Simulation summary

DD-r²SCAN run on monoclinic InGaZnO4 (IGZO) in P2/m, Zn-site Li complexed with O-site N (LiZn–NO), with an ordered cation distribution, O site with local environment 2 Ga + 2 Zn, mean neighbour distance 2.03 Å, net spin moment 2 μB when the charge is +2 and 1 μB when it is +1, in a metastable geometry when it is +2 (remark: one charge is never the lowest (negative U); such values missed their lab check) finished: classical (Franck-Condon) emission energy for radiative electron capture at charge +2 = 0.93 eV, vertical excitation energy from the defect level to the CBM, initial charge state +1 = 4.04 eV, vertical optical ionization energy, hole to the valence band, initial charge state +2 = 3.15 eV
DFT (r2SCAN) run on amorphous ternary oxide containing gallium and zinc in a mole ratio of 5 to 1, Ga atom (bonded to 4 O; 2.57 Å from the defect) at interstitial H (charge -1; as a hydroxyl; nearest metals Ga at 2.4 Å, Ga at 2.5 Å, Ga at 2.6 Å, Ga at 2.6 Å and Ga at 2.9 Å) (remark: such values missed their lab check; a learned potential made the glass; metals trap two of the electrons; includes a lasting rearrangement of the glass) finished: ⁷¹Ga C_Q = 13.1 MHz, EFG asymmetry parameter η = 0.39
RPBE//r²SCAN+rVV10 run on (110) face of InAs with no preadsorbed species, etch step *In + *AsH2 + HF(g) → *In-F + AsH3(g) (HF turning AsH2 into AsH3; once the site has reacted with 2 HF), cell area 1.57 nm² (remark: not checked against measurements) finished: reactant adsorption energy (negative if bound) = -0.40 eV, energy of the separated products relative to the separated reactants = 0.22 eV, reaction energy ΔE at the most favourable site found (isolated reactants to isolated products) = 0.06 eV, reaction energy before product desorption (relative to isolated reactants) = -0.10 eV, desorption energy E_des of the volatile product = 0.32 eV
RPBE on rescaled rev-vdW-DF2 geometries run on Mo_Si in TiSi(210) (top surface layer, Si/Ti-terminated), b < c < a setting (remark: the same calculation in rev-vdW-DF2 missed its lab check on pure metals) finished: ΔE_sub (Mo from Mo(s), Si to Si(s)) = 2.74 eV, segregation energy relative to the equivalent site 5.0 Å below the surface (negative if this site is favored) = 0.02 eV
harmonic transition-state theory on optB88-vdW//rev-vdW-DF2 run on the reaction Rh(EtCp)(chd)* + O* → Rh(cyclo[C(CHCH3)CHCHCHCH])(chd)* + OH* on Rh(100), chd: 1,3-cyclohexadiene (remark: the same calculation in rev-vdW-DF2 missed its lab check on barriers; a bond is so stretched that an adsorbate may be little more than its pieces; an adsorbate's ring lies on the surface, and has nearly left its metal) finished: common logarithm of the rate constant of the back reaction in s⁻¹ per site, at 300 °C and unit coverages = -20.0
transition-state theory on rev-vdW-DF2//r²SCAN+rVV10 run on H-terminated Si(100)-(2×1) with one H per dimer atom, reaction Si-H* + InCp → Si-In* + CpH (ligand exchange on a hydrogen-ended surface), cell area 1.18 nm² (remark: not checked against measurements) finished: base-10 logarithm of the forward reaction rate (s⁻¹ per vacant site) for the gaseous reactant at 1 Torr and 100 °C = -8.1, base-10 logarithm of the forward reaction rate (s⁻¹ per vacant site) for the gaseous reactant at 1 Torr and 200 °C = -5.9, base-10 logarithm of the forward reaction rate (s⁻¹ per vacant site) for the gaseous reactant at 1 Torr and 300 °C = -4.5, base-10 logarithm of the forward reaction rate (s⁻¹ per vacant site) for the gaseous reactant at 1 Torr and 400 °C = -3.4, decadic logarithm of the unimolecular rate constant (s⁻¹) for reaction of the adsorbed complex at 100 °C = -1.1, decadic logarithm of the unimolecular rate constant (s⁻¹) for reaction of the adsorbed complex at 200 °C = 1.8
r²SCAN+rVV10 + spin-orbit coupling run on As-for-Ga substitution in a freestanding monolayer of GaSe (remark: such values missed their lab check) finished: E(2+/1+) - E_VBM = -0.21 eV, E_CBM - E(2+/1+) = 2.78 eV, (+2/+1) charge transition level relative to the vacuum level = -6.27 eV, E(1+/0) - E_VBM = 0.44 eV, donor ionization energy (1+/0) = 2.12 eV, (+1/0) charge transition level relative to the vacuum level = -5.61 eV
hybrid DFT (HSE06) run on wurtzite zinc oxide, Zn-site Ir (IrZn), charge 0, spin 3/2, about C3v symmetry, nucleus: O with 4 Zn at 1.96 to 1.98 Å, 4.94 Å from the atom with the most spin, mean of 3 alike finished: oxygen-17 hyperfine interaction tensor eigenvalue closest to zero = -0.78 MHz, ¹⁷O principal hyperfine coupling constant (middle by magnitude) = -0.79 MHz, ¹⁷O HFC principal value A_ii (greatest in magnitude) = -1.29 MHz, core correction A_1c to the ¹⁷O Fermi-contact hyperfine coupling = 0.06 MHz
PBEsol ΔSCF on r²SCAN+rVV10 geometries run on bare Al(111), C atom (in CH2; bonded to 2 H, and to 2 Al of the surface) of the adsorbed product of the step Me* → CH2* + H* (earlier: Me is adsorbed alone), coverage 0.91 per nm² (remark: not checked against measurements; the product may have lower forms) finished: XPS chemical shift of C 1s vs. C bonded to 4 H in CH4(g) (adsorbate-free surface work function added) = -4.01 eV
hybrid DFT (HSE06) run on zinc-blende indium phosphide, interstitial Be (Be_i) diffusion, path: the lowest for long-range travel, charge +2 finished: migration barrier E_m = 1.08 eV
PBEsol on HSE06 geometries run on ferroelectric orthorhombic hafnium oxide, Hf-site Si complexed with an O vacancy (SiHf–VO), charge -3, spin 1/2, on the O site with 3 Hf at a mean 2.10 Å, about C1 symmetry, nucleus: Hf with 6 O at 2.03 to 2.23 Å, 3.14 Å from the atom with the most spin (remark: the electron may be partly the host's own) finished: spin density integrated over the atom's Voronoi cell = 0.210 electrons
r²SCAN+rVV10 on rescaled r²SCAN geometries run on tetragonal TiAl (titanium aluminide) in P4/mmm, interstitial Br atom (Br_i), Br2 partial pressure of 1 bar, provided no compound precipitates (remark: not checked against measurements; run without spin, though r2SCAN would give the crystal moments) finished: common logarithm of the equilibrium Br-to-host atom ratio in solid solution at 100 °C = -56.4, common logarithm of the equilibrium Br-to-host atom ratio in solid solution at 400 °C = -33.5, common logarithm of the equilibrium Br-to-host atom ratio in solid solution at 800 °C = -22.9
TASK on r²SCAN+rVV10 geometries run on Mo(110)/wz-Al0.67Sc0.33N(0001)/Mo(110) heterostructure under short-circuit conditions, 8 cation planes thick, ordered alloy with zigzag chains of the rarer cation, bcc Mo strained to fit the film, abrupt single-domain model, with 1/3 H added for each outermost cation at its top interface, at the top electrode (remark: the same calculation in r2SCAN+rVV10 missed its lab check; includes any change in the interface's bonding) finished: change in electron Schottky barrier height on polarization reversal (P away from minus toward the electrode) = -0.30 eV
RPBE ΔSCF on r²SCAN+rVV10 geometries run on uncovered (111) face of CoSi2 with a terminal silicon–cobalt–silicon trilayer, F atom (bonded to C; F-C 1.34 Å; one of 2 alike) of intact adsorbed hexafluorobutadiene, surface coverage 0.91 nm⁻² (remark: not checked against measurements; at best metastable, as a reacted form is lower) finished: E_B(F 1s) plus adsorbate-free surface work function, minus E_B of F bonded to C in gaseous C4F6 (F–C 1.35 Å) = -2.04 eV
DFT (r2SCAN) run on monoclinic zirconia in P21/c, Zr-site Ir (IrZr), N↑ − N↓ equivalent to 1 μB at q = -4 and 0 μB at q = -5 (remark: it has rearranged away from the named sites; one charge is never the lowest (negative U); such energies were too low in their lab check) finished: vertical excitation energy from the defect level to the CBM, initial charge state -5 = 1.57 eV
ωB97M-V/SMD//B3LYP-D4 run on aqueous cleavage of the Si-H bond of SiF3-H by HF2⁻ with NH4⁺, 3 additional explicit water molecules, 1 M preassociated etchant, associative pathway (remark: this method missed its lab check; no saddle was found, so a constrained structure stands in for it) finished: ΔE_el(separated reactants → TS1, Si–O formation + H transfer) = -17.4 kJ/mol